First-principles data

Task: estimate the r2SCAN+rVV10 result for C24H22Cl2CoN6O2 (P-1).
Answer: bulk over shear modulus 2.04, longitudinal sound speed 3.68 km/s, transverse sound speed 2.00 km/s, mean sound speed 2.23 km/s, Debye temperature 308 K and minimum lattice thermal conductivity 0.92 W/(m K)

Task: estimate the r2SCAN meta-GGA result for Ta2TiSi6 (C222).
Answer: permittivity at 633 nm (ε1) 16 and permittivity at 633 nm (ε2) 16

Task: estimate the HSE06 hybrid DFT result for ErNa3Br6 (C2) (remark: 4f levels left out).
Answer: calculated least direct gap 5.81 eV

Task: estimate the r2SCAN meta-GGA result for Sr2Au3Ga4Sn (P-4m2).
Answer: calculated band gap 0.00 eV

Q: What does r2SCAN meta-GGA give for Al4Co3 (R-3m)?
A: The formation energy is -0.40 eV/atom.

Q: What does r2SCAN meta-GGA give for Zr9Ir7In14 (Fm-3m)?
A: The nearest neighbours (Zr–Ir) is 2.73 Å, the nearest neighbours (Ir–In) is 2.76 Å and the nearest neighbours (Zr–In) is 2.95 Å.

Task: estimate the r2SCAN meta-GGA result for GaVPt2 (P4/mmm).
Answer: colour CIELAB (L*) 78, colour CIELAB (a*) -1, colour CIELAB (b*) -3 and colour CIELAB (C*) 3

Task: estimate the r2SCAN meta-GGA result for TiCo2Pt (P4/mmm).
Answer: interband ε2 (0.5 eV) 28, interband ε2 (0.75 eV) 17, interband ε2 (1 eV) 14, interband ε2 (1.25 eV) 21, interband ε2 (1.5 eV) 33 and interband ε2 (2 eV) 56